compound; symmetry; method; formation energy [eV per atom]
LaPrAl2O6; No. 51; r2SCAN meta-GGA; -3.58
BiIn3Te6; No. 160; r²SCAN+rVV10; -0.35